With r²SCAN on HSE06 geometries, we obtain for Ti on Hf's site next to Y on Hf's site in HfO2 in Pca21 (charge 0, spin 1/2, about C1 symmetry, nucleus: O with 1 Ti at 1.88 Å, 1 Hf at 2.22 Å and 1 Y at 2.55 Å, 2.25 Å from the atom with the most spin) (remark: a lower, rearranged state exists; the electron may be partly the host's own) a quadrupole coupling eQVzz/h of ¹⁷O of -5.25 MHz and a net spin on the atom (in its Voronoi cell) of 0.370 electrons.